DFT results

A two-dimensional (2D) nanosheet of ordered W0.5Mo0.5O3 (space group Pmc21) (1 monolayer) was studied in LDA (remark: doubtful), where its ionization potential equals 9.09 eV.

Within PBE, a (010)-oriented ordered Ge0.125Si0.875 surface (space group Cmm2) (film thickness: 19.0 Å, termination: H) is found to have an ionization potential of 4.38 eV.

a (010)-oriented monoclinic Ga2S3 surface (6.6 Å thick film) was studied in PBE, where its ionization potential equals 6.11 eV.

Within PBEsol, a (100)-oriented AlGa2N3 surface (space group Imm2) (7.9 Å thick film) is found to have an ionization potential of 5.70 eV.

The (11-20) surface of InAlN2 (space group P3m1) (9.9 Å film) was studied in PBEsol, where its ionization potential equals 5.35 eV.

a (110)-oriented Cu4OSe surface (space group P-43m) (6.6 Å thick film) was studied in PBEsol+D3, where its ionization potential equals 4.90 eV.

Within HSE06@PBE, a two-dimensional (2D) nanosheet of BiSbSe2Te (space group R3m) (layer count 3) is found to have an ionization potential of 5.41 eV.

A two-dimensional (2D) nanosheet of In6Te2SSe3 was studied in PBE (remark: doubtful), where its ionization potential equals 5.67 eV.

a (0001)-oriented phenacite-type Ge3N4 surface (4.7 Å thick film) was studied in PBE+D3, where its ionization potential equals 6.06 eV.

A neutral S vacancy in a sheet of PbS (36-atom cell) was studied in HSEsol (remark: doubtful), where its ionization potential equals 3.77 eV.

A two-dimensional (2D) nanosheet of ordered In0.5Ga0.5Se (space group R3m) (1 monolayer) was studied in PBE+D3 (remark: doubtful), where its ionization potential equals 5.86 eV.

a (110)-oriented ordered Ge0.5Si0.5O2 surface (space group C2221) (10.0 Å thick film) was studied in LDA, where its ionization potential equals 8.30 eV.

Within PBEsol, a (001)-oriented PbCl2-type ThS2 surface (space group Pnma) (4.3 Å thick film) is found to have an ionization potential of 6.84 eV.

Within PBE+D2, a two-dimensional (2D) nanosheet of Sc2SeTe2 (space group R-3m) (1 monolayer) is found to have an ionization potential of 5.08 eV.

The (11-20) surface of GeSi3 (space group R3m) (3.9 Å film, hydrogen-capped) was studied in PBEsol, where its ionization potential equals 5.02 eV.

a (110)-oriented ordered K0.5Rb0.5Au surface (space group Fm-3m) (14.5 Å thick film) was studied in PBE+D3, where its ionization potential equals 2.68 eV.

Within LDA, a (100)-oriented ordered AlAs0.5Sb0.5 surface (space group P-4m2) (19.1 Å thick film) is found to have an ionization potential of 5.09 eV.

Within HSE06, a (100)-oriented LaSi2TaO8 surface (space group I-4m2) (10.3 Å thick film) is found to have an ionization potential of 8.07 eV.

Within vdW-DF-cx, a two-dimensional (2D) nanosheet of β-ZrNCl (1 monolayer) is found to have an ionization potential of 6.71 eV.

Within PBEsol, a (010)-oriented Ta2O5 surface (space group Cmmm) (6.5 Å thick film) is found to have an ionization potential of 5.65 eV.

Within PBE, a (010)-oriented Y2O3 surface (space group Pbcn) (5.8 Å thick film) is found to have an ionization potential of 5.36 eV.

The (0001) surface of ilmenite-type MgGeO3 (space group R-3) (18.3 Å film) was studied in PBE+rVV10L, where its ionization potential equals 5.83 eV.

A two-dimensional (2D) nanosheet of BiSbS3 (space group P21/m) (1 monolayer) was studied in r²SCAN, where its ionization potential equals 6.09 eV.

a (001)-oriented NaO3Br surface (space group P213) (10.0 Å thick film) was studied in PBEsol, where its ionization potential equals 6.80 eV.